First-principles data

crystal & space group & system & method & result \\
\hline
Sr2CaO3 & P-3m1 & (10-11) surface, ending in half a plane of Sr over O and Sr and, on the other side, ending in half a plane of Sr over O and Ca & DFT-r2SCAN & mean surface energy γ 0.98 J/m2; energy of occupied surface states above the valence band maximum 0.17 eV; lowest empty surface level below the bottom of the conduction band 1.19 eV; tensile surface stress averaged over both faces and all in-plane directions 0.9 N/m \\
W3MnB4 & Pmm2 & (010) surface, ending in W2B2 over WMnB2 and, on the other side, ending in WMnB2 over W2B2 & DFT-r2SCAN & mean surface energy γ 3.80 J/m2; tensile surface stress averaged over both faces and all in-plane directions 3.0 N/m \\
ZrNi$_{4}$As$_{2}$ & No. 136 & (110)-oriented surface, outermost layer Zr$_{2}$As$_{2}$, subsurface 2 Ni and, on the other side, outermost layer 2 Ni, subsurface Ni$_{2}$As & DFT-r2SCAN & mean surface energy γ 1.63 J/m2; tensile surface stress averaged over both faces and all in-plane directions 2.7 N/m \\
Cr$_{5}$Si$_{3}$B & No. 193 & (10$\bar{1}$1)-oriented surface, outermost layer Cr$_{2}$B, subsurface CrSi and, on the other side, outermost layer CrSi, subsurface CrSi and CrSi & DFT-r2SCAN & mean surface energy γ 2.33 J/m2; tensile surface stress averaged over both faces and all in-plane directions 1.5 N/m \\
C$_{14}$H$_{14}$MnN$_{10}$ & No. 14 & (100)-oriented surface, outermost layer N, subsurface N, N (out of HN) and Mn and, on the other side, outermost layer H (out of HN), subsurface C, N, H, C, C, H, H, C, C, H, C, C, H, H, N, N, H, H, C, C, H, C, C, H, H, C, C, H, N, C, N, N, HN and Mn & r²SCAN+rVV10 & mean surface energy γ 0.29 J/m2; energy of occupied surface states above the valence band maximum 0.39 eV; tensile surface stress averaged over both faces and all in-plane directions 0.3 N/m \\
Sc2Rh5AlB2 & P4/mbm & (110) surface, ending in B over 2 Rh (out of ScRh2) and 2 Al and, on the other side, ending in Sc (out of ScRh2) over 2 Rh & DFT-r2SCAN & mean surface energy γ 2.52 J/m2; tensile surface stress averaged over both faces and all in-plane directions 1.9 N/m \\
Co$_{2}$O(PO$_{4}$) & No. 141 & (103)-oriented surface, outermost layer O, subsurface P and, on the other side, outermost layer O, subsurface O, Co and O & DFT-r2SCAN & mean surface energy γ 1.09 J/m2; tensile surface stress averaged over both faces and all in-plane directions 2.6 N/m \\
HfZr$_{2}$FeCu$_{2}$Al$_{3}$ & No. 38 & (011)-oriented surface, outermost layer Zr, subsurface Cu and, on the other side, outermost layer Hf, subsurface Cu & DFT-r2SCAN & mean surface energy γ 2.01 J/m2; tensile surface stress averaged over both faces and all in-plane directions 1.2 N/m \\
Y$_{3}$Mg$_{2}$Ir$_{2}$PdZn & No. 38 & (001)-oriented surface, outermost layer 2 Mg, subsurface Ir$_{2}$Pd and, on the other side, outermost layer Zn, subsurface 2 Y & DFT-r2SCAN & mean surface energy γ 1.21 J/m2; tensile surface stress averaged over both faces and all in-plane directions 1.6 N/m \\
AgAlSe2 & P3m1 & (10-11) surface, ending in half a plane of Ag over Se & DFT-r2SCAN & mean surface energy γ 0.29 J/m2; tensile surface stress averaged over both faces and all in-plane directions 0.6 N/m \\
VMnAs & No. 129 & (110)-oriented surface, outermost layer V, subsurface MnAs and, on the other side, outermost layer MnAs, subsurface V & DFT-r2SCAN & mean surface energy γ 1.44 J/m2; tensile surface stress averaged over both faces and all in-plane directions 0.5 N/m \\
BaPdPtSn2 & P4/nmm & (001) surface, ending in half a plane of Ba over Pt and, on the other side, ending in half a plane of Ba over Sn & DFT-r2SCAN & mean surface energy γ 0.87 J/m2; tensile surface stress averaged over both faces and all in-plane directions 0.3 N/m \\